formula	case	functional	remark	relaxed depth of the F that stays (below the host's highest atom, negative above it) [Å]	number of the slab's bonds left broken (between the atoms that remain, after relaxing)	number of new bonds in the slab (between the atoms that remain, after relaxing)
a-SiO2 surface model carrying 1.4 free OH per square nanometre	one impact of a neutral 5 eV F atom, incident along the normal, aimed at a point 0.1 Å from the highest Si atom, on a line that passes 1.28 Å from O at the top and 1.96 Å from H 0.1 Å above the top, slab at 0 K	r2SCAN molecular dynamics	not checked against measurements; one trajectory, not a mean; a learned potential made the glass	0.4	0.00	0.00